Calculated properties

rev-vdW-DF2 gives P in place of one N atom 2.4 Å below the N-terminated ε-TaN(10-11) surface a perpendicular height of phosphorus measured from the outermost atoms of the clean surface of -2.30 Å, a deviation of the phosphorus atom from the regular lattice position of 0.12 Å, a nearest-neighbor P–Ta distance of 2.26 Å, a nearest-neighbor P–N distance of 2.75 Å, a Bader charge on P of -1.07 e and a maximum displacement of the host atoms of 0.29 Å.
RPBE//rev-vdW-DF2 gives the reaction 1/2 [NiCl2]2(g) + 1/2 SiH2Cl2(g) → Ni(s) + 1/2 SiCl4(g) + HCl(g) (remark: this method missed its lab check, putting depositions too far uphill) an E$_{elec}$(products) − E$_{elec}$(reactants) of -1.29 eV, a thermodynamic driving force as ΔG of reaction at 200 °C, each gas at 1 bar of -1.36 eV, a thermodynamic driving force as ΔG of reaction at 300 °C, each gas at 1 bar of -1.37 eV and a thermodynamic driving force as ΔG of reaction at 400 °C, each gas at 1 bar of -1.38 eV.
harmonic transition-state theory on r2SCAN+rVV10//rev-vdW-DF2 predicts that the surface step CH$_{2}$CHCCH$_{2}$* + O* → CH$_{2}$CCHCH* + OH* on the (111) face of iridium (remark: the same calculation in rev-vdW-DF2 missed its lab check on barriers) has a lg(k$_{f}$/s⁻¹) at 200 °C, site-normalised, unit coverages of -2.0, a lg(k$_{f}$/s⁻¹) at 300 °C, site-normalised, unit coverages of 0.7, a lg(k$_{f}$/s⁻¹) at 400 °C, site-normalised, unit coverages of 2.6 and a log10 of the site-normalized backward rate constant in s⁻¹ at unit coverages, 300 °C of 2.1.
HSE predicts that the O-site N dopant in amorphous InGaZnO (In/Ga/Zn = 2/1/3) (per-site values, averaged) (remark: a learned potential made the glass; not checked against measurements, and a related check on crystals missed; the RPA puts such levels lower in energy) has a trap depth E$_{c}$ − E$_{t}$ (+1/-1) of 0.59 eV.
r2SCAN-D4//ωB97X-D3(BJ) predicts that the gas-phase dissociative ionization e⁻ + Ni(C2Me2)(CO)3 → Ni(CO)3⁺ + MeC≡CMe + 2 e⁻ (C2Me2: 2-butyne) (remark: not checked against measurements; the double hybrid and the other functionals disagree) has a thermodynamic energy threshold E$_{thr}$ at 0 K of 9.44 eV.
r2SCAN+rVV10 predicts that the reaction N-H* + MoO2Cl2 → N-MoO2Cl* + HCl on NH$_{2}$/NH$_{3}$-terminated AlN(0001), with NH$_{2}$ on 3/4 and NH$_{3}$ on 1/4 of the topmost Al atoms (supercell area of 1.00 nm²) (remark: other bonds change too; the polar slab has an unscreened field) has a bond distance of the new Mo-N bond in the final state of 1.80 Å.
detailed balance with unit sticking on optB88-vdW//rev-vdW-DF2 gives atomic Cl adsorbed on Rh(111) (remark: the same calculation in rev-vdW-DF2 missed its lab check on binding energies) a common logarithm of the desorption rate coefficient k$_{des}$ in s⁻¹ at 200 °C of -22.5, a common logarithm of the desorption rate coefficient k$_{des}$ in s⁻¹ at 300 °C of -16.1 and a common logarithm of the desorption rate coefficient k$_{des}$ in s⁻¹ at 400 °C of -11.6.
r2SCAN+rVV10 gives the (0001) surface of β-Si$_{3}$N$_{4}$ bearing 6.0 OH and 6.0 NH per nm², after 0.7 OH per nm² were replaced by F (cell area 1.50 nm²) (remark: from a provisional projection; the starting surface has a lower form) a mean F-Si ICOHP for added F bonded to 1 Si of -8.71 eV and a mean F-Si bond order (ICOBI) for added F bonded to 1 Si of 0.64.
HSE06 on r2SCAN geometries gives an O atom (neighbours Ga at 1.88 Å (which has 4 O), In at 2.04 Å (4 O), In at 2.19 Å (4 O); 3.09 Å from the defect) at an O vacancy (charge +2; the missing O was bonded to 1 In, 1 Ga and 1 Zn; nearest metals In at 2.4 Å, Zn at 2.5 Å, Ga at 3.0 Å, Ga at 3.4 Å and Zn at 3.8 Å) in underdense amorphous InGaZnO$_{4}$ of density 4.75 g/cm³ (remark: such values missed their lab check; a learned potential made the glass; includes a lasting rearrangement of the glass) a ¹⁷O quadrupole coupling constant (C_Q) of 4.88 MHz and an asymmetry parameter η of the electric field gradient tensor of 0.80.
HSE06 on r2SCAN geometries predicts that an O atom (bonded to 3 In and 1 Ga at 2.05 to 2.30 Å) in amorphous 4:1:1 indium-gallium-zinc oxide (pristine, quenched model 4) (remark: such values missed their lab check; a learned potential made the glass) has a ¹⁷O quadrupole coupling constant (C_Q) of 2.49 MHz.
HSE06-D3//r2SCAN+rVV10 predicts that SiH2(NHtBu)2 adsorbed on Si0.5Ge0.5(100)-(2×1), with one Cl on each dimer atom (coverage 0.41 per nm², intact) (remark: not checked against measurements; one random arrangement of the alloy) has an E$_{slab}$+ads − E$_{slab}$ − E$_{ads}$,free of -0.55 eV.
r²SCAN predicts that an O atom (bonded to 4 In; 3.00 Å from the defect) at interstitial H (charge -1; as H on metal; nearest metals In at 1.9 Å, In at 2.0 Å, In at 2.8 Å, In at 2.8 Å and In at 3.1 Å) in amorphous In$_{2}$O$_{3}$ (a-In$_{2}$O$_{3}$) (remark: not checked against measurements; a learned potential made the glass; usually not the lowest form at this charge; includes a lasting rearrangement of the glass; without the cell's charged background, about 0.2 eV higher per unit of positive charge; with the core hole its sign may differ) has an initial-state O 1s core-level shift (CLS) from the mean O binding energy in the defect-free film of -0.26 eV and an initial-state O 1s core-level binding energy shift relative to the same atom in the defect-free structure of -0.27 eV.
r2SCAN+rVV10 gives tetragonal (P42/nmc) ZrO2 with Sr on 6.25% of the cation sites and compensating vacancies on 3.12% of the O sites (clamped to the polar phase's (001) plane at 0% biaxial strain, in its own lowest orientation, one quasi-random Zr30Sr2O62 cell) (remark: not checked against measurements; the tetragonal cell is distorted, and is tetragonal only on average) a shortest pseudocubic lattice parameter of 5.067 Å, an intermediate pseudocubic lattice constant of 5.130 Å and a max(a$_{pc}$, b$_{pc}$, c$_{pc}$) of 5.293 Å.
r²SCAN predicts that an O atom (bonded to 2 Ga and 1 Zn at 1.82 to 1.98 Å) (the lower in coupling of 2 such) in Ga-Zn-O in the amorphous phase (Ga:Zn at. ratio 1:1) (pristine, quenched model 2) (remark: such values missed their lab check; a learned potential made the glass) has a ¹⁷O quadrupole coupling constant (C_Q) of 4.44 MHz and an asymmetry parameter η of the electric field gradient tensor of 0.55.
RPBE//rev-vdW-DF2 predicts that NH$_{2}$ adsorbate on Si-terminated RhSi(011) with the MnP structure (lattice axes b < a < c) (remark: the same calculation in rev-vdW-DF2 missed its lab check) has a formation energy (reference species: NH$_{3}$(g), H$_{2}$(g)) of -0.57 eV.
HSE06-D3//r2SCAN+rVV10 gives atomic N adsorbed on a free monolayer of h-BN (adsorbate surface density 0.74 × 10¹⁸ m⁻²) (remark: not checked against measurements) an E$_{slab}$+ads − E$_{slab}$ − E$_{ads}$,free of -0.25 eV and an adsorption energy per half N$_{2}$ molecule consumed, free N$_{2}$ as reference of 4.65 eV.
RPBE//rev-vdW-DF2 predicts that the dissociation of Al(N(CH$_{3}$)$_{2}$)2(Me-amd)* into Al(N(CH$_{3}$)$_{2}$)(Me-amd)* and N(CH$_{3}$)$_{2}$* on Al/Sc-terminated Al$_{3}$Sc(111) (Me-amd: N,N'-dimethylacetamidinate) (remark: this method puts whole depositions too far uphill) has an energy change of the surface reaction, each species adsorbed on its own of -0.52 eV.
one-shot HSE06 on r2SCAN+rVV10 orbitals and geometries predicts that an unsupported 8-cation-layer HfO$_{2}$ ($\bar{1}$01) slab cleaved from the monoclinic P21/c phase (substitutional NH on O sites, 1 per side per 35 Å² cell) (remark: not checked against measurements) has an E$_{surf}$ (mean of both faces, relative to the crystal and free NH3 and H2O at 0 K) of 1.88 J/m2, a formation energy relative to bulk monoclinic P21/c and gas-phase NH$_{3}$ and H$_{2}$O at 0 K of 509.2 meV per cation and a substitution energy relative to the clean slab, per O replaced by NH, with NH$_{3}$ as reactant and H$_{2}$O as by-product (negative if exothermic) of 0.886 eV.
r²SCAN gives an interstitial Al atom in As1 Ga1 (in the energetically most favorable arrangement on its migration route) (remark: this method missed its lab check) a diagonal component of the isotropic elastic dipole tensor, P$_{11}$ = P$_{22}$ = P$_{33}$ (charge state +3, E$_{F}$ at VBM, positive for lattice expansion) of 11.8 eV.
harmonic transition-state theory on rev-vdW-DF2 predicts that SiCl$_{3}$OCH$_{3}$(ads) → CH$_{3}$O(ads) + SiCl$_{3}$(ads) on TaSi$_{2}$(10$\bar{1}$2) with Si termination (remark: this method missed its lab check on barriers; DFT didn't follow the whole path) has a log10(k$_{1}$/s⁻¹), forward step, T = 200 °C of 6.6, a log10(k$_{1}$/s⁻¹), forward step, T = 300 °C of 7.4, a log10(k$_{1}$/s⁻¹), forward step, T = 400 °C of 7.9, a log10 of the site-normalized backward rate constant in s⁻¹ at unit coverages, 300 °C of 0.9 and a log10 of the reactive sticking probability at 300 °C of -5.5.
r²SCAN predicts that interstitial H at the coincidence interface of C54 TiSi2(001) with Ta-terminated WC-type TaN(0001) (one solute atom per 1.38 nm², matched at 7:19 surface cells, rotated by 4.2°, TaN strained by -1.2% and -1.8%, with a the shortest axis and c the longest) (remark: not checked against measurements; an idealized interface, with no sites tried inside the TaN; the host has moments that may be an artifact) has a ground-state-site segregation energy from an interstitial site in bulk TiSi$_{2}$ (negative if energetically favourable) of -0.68 eV.
rev-vdW-DF2//r2SCAN+rVV10 predicts that the reaction Mo(CO)6 → Mo(CO)6* (between the inhibitors) at a full inhibitor layer of butyl(dimethylamino)dimethylsilane (bound by SiMe2(nBu)(NMe2) → SiC8H20N* + ½ H2; 2.0 per nm²) on clean W(110) surface (supercell area of 1.48 nm²) (remark: not checked against measurements; the inhibitors move aside, over an unknown barrier) has a reaction energy from the separated reactants to the adsorbed products of -2.93 eV.
B2GP-PLYP-D3(BJ)//ωB97X-D3(BJ) gives the gas-phase dissociative ionization e⁻ + Hf(CH2Ph)Cl3 → HfCl3 + CH2Ph⁺ + 2 e⁻ (remark: not checked against measurements) a thermodynamic energy threshold E$_{thr}$ at 0 K of 10.27 eV.
RPBE//r2SCAN+rVV10 predicts that the etch step (*Si)3SiF + F(g) → (*Si)2SiF2 + *Si• (F• breaking the Si-Si back bond) on Si(111), with one F on each top Si atom (1.15 nm² cell) (remark: not checked against measurements; its electronic state is in doubt) has an energy of reaction, separated reactants to product of -3.11 eV.